Computed values

InGaZnO4 in a low-density amorphous state at 4.75 g/cm³, H atom (of a hydroxyl; nearest O at 0.966 and 2.65 Å; its O has Ga at 1.89 Å (which has 4 O), Zn at 2.02 Å (4 O)) at an O vacancy holding two H (charge +2; as one H on metal and a hydroxyl; the missing O was bonded to 2 In and 1 Zn; nearest metals In at 2.0 Å, Zn at 2.5 Å, Zn at 2.8 Å, Zn at 3.7 Å and Ga at 4.0 Å); r²SCAN (remark: such values missed their lab check, which had only other elements; a learned potential made the glass; includes a lasting rearrangement of the glass); quadrupole coupling C_Q of ²H 0.299 MHz; field-gradient asymmetry η 0.05